Calculated properties

silicon-I, arsenic–vacancy pair (E center) (As_Si–V_Si), charge 0, spin 1/2, about Cs symmetry, nucleus: Si with 4 Si at 2.35 to 2.36 Å, 3.83 Å from the atom with the most spin, mean of 2 alike by r2SCAN on HSE06 geometries (remark: the isotropic part lacks core polarization) -> isotropic ²⁹Si hyperfine coupling a -31.1 MHz, axial ²⁹Si hyperfine coupling b (A∥ = a + 2b) -4.81 MHz
monoclinic gallium oxide, pair made of a hydrogen interstitial defect and a hydrogen interstitial defect (H_i–H_i), charge-state-specific ground-state geometry by hybrid DFT (HSE06) (remark: the pair may not be bound; not checked against measurements) -> transition level above the valence band top at a hydrostatic volume change of -1.5% (+2/0) 3.880 eV, transition level above the valence band top at a hydrostatic volume change of +1.5% (+2/0) 3.871 eV, transition level above the valence band top at -2% biaxial strain in the (001) plane (+2/0) 3.946 eV, transition level above the valence band top at +2% biaxial strain in the (001) plane (+2/0) 3.755 eV, transition level above the valence band top at -1% strain under uniaxial stress along [100] (+2/0) 3.884 eV, transition level above the valence band top at +1% strain under uniaxial stress along [100] (+2/0) 3.864 eV
gas-phase dissociative ionization e⁻ + CF3CF=CH2 → CF3CFCH⁺ (rearranged) + H + 2 e⁻, parent molecule: 2,3,3,3-tetrafluoropropene by B2GP-PLYP-D3(BJ)//ωB97X-D3(BJ) (remark: this method's mean absolute error is over its lab check's limit) -> thermochemical threshold energy at 0 K 12.65 eV
titanium tin carbide MAX phase in P63/mmc, structure optimized with r2SCAN by r2SCAN + Boltzmann transport with a constant mean free path (remark: this method missed its lab check; so anisotropic that a polycrystal's value can lie far from the mean) -> apparent carrier density from the size of the mean Hall coefficient at 295 K 4.14 ×10²² cm⁻³, Hall mobility at 295 K per nm of mean free path 1.15 cm²/(V s)